{"compound": "wolfram", "space_group": "Im-3m", "system": "ordered alloy with Pd substituting for 1 of 16 W atoms, neutral W15Pd cell of symmetry Pm-3m, in tension along [100], other stresses relaxed", "method": "RPBE", "true tensile stress (at 1% tensile strain) [GPa]": 3.04, "true tensile stress (at 2.5% tensile strain) [GPa]": 7.14, "true tensile stress (at 5% tensile strain) [GPa]": 13.0, "true tensile stress (at 7.5% tensile strain) [GPa]": 17.3, "true tensile stress (at 10% tensile strain) [GPa]": 19.4, "true tensile stress (at 12.5% tensile strain) [GPa]": 20.2}
{"compound": "tantalum trialuminide", "space_group": "I4/mmm", "system": "D022 structure, under a constant hydrostatic pressure of 8 GPa, in tension along [001], other stresses relaxed, stress and strain counted from the hydrostatic state", "method": "DFT (r2SCAN)", "remark": "past the first instability in r2SCAN", "true tensile stress (at 17.5% tensile strain) [GPa]": 37.7, "true tensile stress (at 20% tensile strain) [GPa]": 39.7, "true tensile stress (at 22.5% tensile strain) [GPa]": 41.1, "true tensile stress (at 25% tensile strain) [GPa]": 41.8, "true tensile stress (at 27.5% tensile strain) [GPa]": 42.0, "true tensile stress (at 30% tensile strain) [GPa]": 41.8}